Task: estimate the MACE-MPA-0+D3(BJ) (machine-learned potential) result for BaCaHfTiO6 (space group F-43m).
Answer: ΔH_f -3.42 eV atom⁻¹

Q: What does PBEsol give for Cu2MnPbS4 (space group #121)?
A: The ΔH_f is -0.36 eV atom⁻¹.